Computed values

penetration of atomic boron into the silicon-terminated (10-12) surface of NbSi2 (B coverage 1.0 atoms/nm², from the most stable surface site to the most stable subsurface site up to 2.15 Å deep) was studied in rev-vdW-DF2 (remark: not checked against measurements; the highest saddle may be that of a move along the surface), where its shift in activation energy due to zero-point vibrations equals -0.04 eV and its kinetic prefactor (300 °C) equals 8.7e+12 s⁻¹.